Computed values

cubic cesium lithium molybdate by PBE => net magnetization 0.0 μB/atom
Co₂O(AsO₄) (C2/c, no. 15) by r2SCAN+U (remark: the magnetic order is undecided) => net magnetization 0.2 μB/atom
K₂TaNbSe₆ (Cm, no. 8) by r²SCAN => net magnetization 0.0 μB/atom
TaWB₄ (P6₃mc, no. 186) by r²SCAN => net magnetization 0.0 μB/atom
Tl₂Mn(SeO₃)₂ (R-3m, no. 166) by r²SCAN => net magnetization 0.0 μB/atom
Co3O5 (C2/c) by r2SCAN+U (remark: the magnetic order is undecided) => net magnetization 0.1 μB/atom
LiPtZn₂ (Fm-3m, no. 225) by r²SCAN => net magnetization 0.0 μB/atom
CoMoI₅ (Ama2, no. 40) by r2SCAN+U+rVV10 => net magnetization 0.0 μB/atom
CuCrO₄ (copper(II) chromate) (P6₄22, no. 181) by r²SCAN => net magnetization 0.0 μB/atom
YScSe3 (P2/m) by r2SCAN+rVV10 => net magnetization 0.0 μB/atom
AgCa2InSe4 (Cmmm) by r2SCAN+rVV10 => net magnetization 0.0 μB/atom
GdNi₄Cd (F-43m, no. 216) by r²SCAN => net magnetization 1.0 μB/atom
SrCaOs₄As₄ (Cmmm, no. 65) by r²SCAN => net magnetization 0.0 μB/atom
Cs₂KAlF₆ (P-1, no. 2) by r²SCAN => net magnetization 0.0 μB/atom
Mn2Al (P6/mmm) by PBE => net magnetization 0.0 μB/atom
stannite copper manganese tin selenide by r²SCAN => net magnetization 0.0 μB/atom
Ba2CuScS4 (Fddd) by PBE => net magnetization 0.0 μB/atom
TiVO₄ (Cm, no. 8) by r2SCAN+rVV10 => net magnetization 0.2 μB/atom
CuFeF₆ (P2/c, no. 13) by PBE => net magnetization 0.0 μB/atom
Mg3SnP2Te2 (P-4m2) by r²SCAN => net magnetization 0.0 μB/atom
RbLaTiO₄ (P4/nmm, no. 129) by r²SCAN => net magnetization 0.0 μB/atom
Mn₃PtN (P4/mmm, no. 123) by r²SCAN => net magnetization 1.0 μB/atom
Cs₂P₃ (Fmmm, no. 69) by LAK => net magnetization 0.0 μB/atom
Lu₃H₃Te₂Se (P3m1, no. 156) by vdW-DF-cx => net magnetization 0.0 μB/atom
Tl₅Te₂Cl (I4/mcm, no. 140) by r²SCAN => net magnetization 0.0 μB/atom
Rb₂MnVO₄ (I-4, no. 82) by r²SCAN => net magnetization 0.5 μB/atom
CsTaCl₆ (cesium hexachlorotantalate) (P4₂/mcm, no. 132) by r²SCAN => net magnetization 0.0 μB/atom
Na₂Li₂Sn₃S₈ (P-4, no. 81) by r²SCAN => net magnetization 0.0 μB/atom
TaW2ReOs4B2 (P4/mbm) by PBE => net magnetization 0.0 μB/atom
Cr₂F₅ (chromium(II,III) fluoride) (P-1, no. 2) by r²SCAN => net magnetization 0.0 μB/atom
MnTi2O4 (I41/a) by r2SCAN+U+rVV10 (remark: the magnetic order is undecided) => net magnetization 0.4 μB/atom
BaZnSn (P6₃/mmc, no. 194) by r²SCAN => net magnetization 0.0 μB/atom